DFT results

## Ag2LuGaSe4 (space group I-4)
HSE06 hybrid DFT results
density: 5.859 g/cm^3
⟨d$_{NN}$⟩: 2.520 Å
a: 6.068 Å
lattice parameter c: 11.95 Å
average nearest-neighbor distance at the 4-coordinate Lu site: 2.687 Å

## TiNb4CN4 (space group P3m1)
HSE06 hybrid DFT results
density of states within about 0.2 eV of the Fermi energy: 0.378 states/eV per atom

## Ba$_{2}$F$_{2}$OSe$_{2}$V$_{2}$ (space group I4/mmm)
HSE06 hybrid DFT results
remark: not the ground state
calculated energy gap: 1.62 eV

## Ag$_{2}$S$_{3}$Si (space group Cc), -1% uniaxial strain along [010]
r2SCAN meta-GGA results
calculated minimum direct energy gap: 1.867 eV

## WRu2Co (space group P4/mmm)
HSE06 hybrid DFT results
remark: doubtful: it includes the strain energy of another functional's geometry
enthalpy of formation: 0.15 eV per atom

## AlCuPdZn (space group F-43m)
r2SCAN meta-GGA results
enthalpy of formation: -0.47 eV per atom

## Ba2Ag5YSe5S (space group Cm)
DD-RSH-CAM+SOC results
calculated minimum direct energy gap: 2.377 eV

## AgAuCa$_{2}$Te$_{6}$Y$_{2}$ (space group Amm2)
DFT (PBEsol) results
enthalpy of formation: -1.15 eV per atom

## cadmoselite (cadmium(II) selenide), -1% biaxial strain in the (10-10) plane
vdW-DF results
strain-induced change in total energy: 1.101 meV/atom
average in-plane stress (σ$_{xx}$ + σ$_{yy}$)/2 (tensile > 0): -0.520 GPa

## rock-salt BaO (space group Fm-3m), +1% biaxial strain in the (110) plane, other dimensions held
DD-r2SCANH results
calculated minimum direct energy gap: 4.218 eV
measured: unstrained BaO (NaCl type, Fm-3m): smallest direct gap 3.98 eV (single crystal, 2 K, direct gap at X point)

## Ru$_{7}$Ti (space group Fm-3m)
r2SCAN meta-GGA results
enthalpy of formation: -0.07 eV per atom

## STeV (space group R-3m)
HISS results
remark: doubtful
magnetic moment: 0.48 μB/atom

## CdCu$_{2}$Se$_{2}$SiTe$_{2}$ (space group C2)
evGW0@r2SCAN results
calculated energy gap: 0.92 eV

## Ba2N (space group P4/nmm)
r2SCAN meta-GGA results
remark: without LO-TO splitting
highest Γ-point phonon frequency: 490 cm⁻¹

## Al$_{8}$CoZr$_{2}$ (space group P4/mmm)
HSE06 hybrid DFT results
density of states within about 0.4 eV of the Fermi energy: 0.289 states/eV per atom

## NbW (space group Pmm2)
r2SCAN meta-GGA results
cell volume per atom: 17.2 Å3/atom

## F$_{6}$NbV (space group I4/mmm), +0.5% uniaxial strain along [110]
DFT-LDA results
magnetic moment: 0.00 μB/atom

## Al$_{2}$Ti (space group P6/mmm)
DFT (PBEsol) results
density of states within about 0.2 eV of the Fermi energy: 1.029 states/eV per atom
⟨v$_{F}$⟩: 2.488 10⁵ m/s

## Al$_{2}$Cu$_{2}$PtRhTi$_{2}$ (space group P-4m2)
DFT (PBEsol) results
enthalpy of formation: -0.68 eV per atom

## γ-dimagnesium silicate, -1.2% biaxial strain in the (001) plane
r2SCAN meta-GGA results
calculated energy gap: 6.11 eV
measured: unstrained Mg2SiO4 (forsterite, olivine, Pnma): band gap 8.8 eV (approximate)

## AgAuCu$_{2}$Si$_{4}$Sr$_{2}$ (space group C222)
DFT-LDA results
density of states within about 0.2 eV of the Fermi energy: 0.307 states/eV per atom

## CuFeSe2 (space group P-4m2)
rVV10 results
remark: not the ground state
density: 5.587 g/cm^3
⟨d$_{NN}$⟩: 2.451 Å
a: 3.854 Å
lattice parameter c: 5.551 Å
average nearest-neighbor distance at the 8-coordinate Cu site: 2.588 Å
measured: CuFeSe2 (eskebornite, Pm-3m): density 5.35 g/cm³ (directly measured)

## I$_{2}$Rb (space group I4/mmm)
GW (G0W0@r2SCAN) results
calculated minimum direct energy gap: 3.926 eV

## W2TiMoS8 (space group P3m1)
vdW-DF-cx results
remark: doubtful: it includes the strain energy of another functional's geometry
enthalpy of formation: -1.08 eV per atom